Calculated properties

orthorhombic ordered HgSe₀.₅Te₀.₅(110) surface (space group Pmc2₁, no. 26), 11.6 Å film
functional: GGA-PBEsol
surface energy: 0.15 J/m2

B20 RhGe (space group P213), (001) surface, 7.3 Å film
functional: GGA-PBEsol
surface energy: 1.35 J/m2

moncheite (PtTe₂), (112̄0) facet, 4.1 Å film
functional: DFT-LDA
surface energy: 0.82 J/m2

orthorhombic ordered Ge₀.₅Si₀.₅O₂(100) surface (space group Cmmm, no. 65), 9.2 Å film
functional: TPSS
remark: doubtful: it includes the strain energy of another functional's geometry
surface energy: 1.28 J/m2

ferrite (Fe), (111) facet, 9.8 Å film
functional: PW91
remark: doubtful: it includes the strain energy of another functional's geometry
surface energy: 2.93 J/m2
observed: Fe (bcc, Im-3m): mean surface energy = 2.1 J/m²

orthorhombic PtNiGe₂ (platinum nickel germanide) (space group Pmn2₁, no. 31), (100) facet, 7.2 Å film
functional: GGA-PBE
remark: doubtful: it includes the strain energy of another functional's geometry
surface energy: 1.21 J/m2

monoclinic KO3Cl (space group P21/m), (010) surface, 14.0 Å film
functional: PET-MAD-S 1.6 (machine-learned potential)
surface energy: 0.24 J/m2

tetragonal ordered Sn₀.₅Ge₀.₅O₂(100) surface (space group P4̄2₁m, no. 113), 9.2 Å film
functional: DFT-LDA
remark: doubtful: it includes the strain energy of another functional's geometry
surface energy: 1.49 J/m2

tetragonal Fe₂CoNi intermetallic (space group I4̄m2, no. 119), (100) facet, 5.3 Å film
functional: MEAM (force field)
surface energy: 2.32 J/m2

wurtzite ZnSe (space group P63mc), (10-10) surface, 6.9 Å film
functional: PBE+D3(BJ)
surface energy: 0.55 J/m2
observed: ZnSe (F-43m): surface energy = 0.6 J/m² ((110) face, fracture energy, fracture experiments)

MnP-type NiSi(100) surface (space group Pnma, no. 62), 7.7 Å film
functional: GGA-PBEsol
surface energy: 2.42 J/m2

B2 NiAl(110) surface (space group Pm3̄m, no. 221), 8.2 Å film
functional: revPBE
remark: doubtful: it includes the strain energy of another functional's geometry
surface energy: 1.45 J/m2

trigonal Ta₂NbC₃ (tantalum niobium carbide) (space group P3̄m1, no. 164), (101̄0) facet, 5.4 Å film
functional: GGA-PBE
remark: doubtful: it includes the strain energy of another functional's geometry
surface energy: 3.41 J/m2

orthorhombic Pb₃HgSeTe₃(010) surface (space group Amm2, no. 38), 6.1 Å film
functional: GGA-PBEsol
surface energy: 0.44 J/m2

orthorhombic NbWO₄ (niobium tungsten oxide) (space group Cmmm, no. 65), (100) facet, 3.5 Å film
functional: r²SCAN
remark: doubtful: it includes the strain energy of another functional's geometry
surface energy: 1.52 J/m2

tetragonal AlTaO₄ (aluminum tantalum oxide) (space group I4̄m2, no. 119), (100) facet, 3.8 Å film
functional: MACE-MPA-0 (machine-learned potential)
surface energy: 0.77 J/m2

hexagonal HfFe₆Ge₆ (hafnium iron germanide) (space group P6/mmm, no. 191), (101̄1) facet, 11.3 Å film
functional: GGA-PBEsol
remark: not the ground state
surface energy: 1.72 J/m2

rhombohedral GaAl₄P₃Sb₂(112̄0) surface (space group R3m, no. 160), 8.1 Å film
functional: GGA-PBEsol
surface energy: 0.62 J/m2

cubic MgIn₃ intermetallic (space group Pm3̄m, no. 221), (111) facet, 8.0 Å film
functional: GGA-PBE
surface energy: 0.35 J/m2

anti-rutile Ti₂N(100) surface, 19.8 Å film
functional: r²SCAN
surface energy: 3.04 J/m2

NaBaBi (space group P-62m), (10-10) surface, 7.4 Å film
functional: GGA-PBEsol
surface energy: 0.56 J/m2

rhombohedral NiPt intermetallic (space group R3̄m, no. 166), (112̄0) facet, 6.7 Å film
functional: PET-OMat-S (machine-learned potential)
surface energy: 2.26 J/m2

orthorhombic Au₃In intermetallic (space group Pmmn, no. 59), (100) facet, 7.1 Å film
functional: GGA-PBEsol
surface energy: 0.85 J/m2

rhombohedral PbCdTe₂ (lead cadmium telluride) (space group R3̄m, no. 166), (112̄0) facet, 6.5 Å film
functional: r2SCAN+SOC
remark: doubtful: it includes the strain energy of another functional's geometry
surface energy: 0.35 J/m2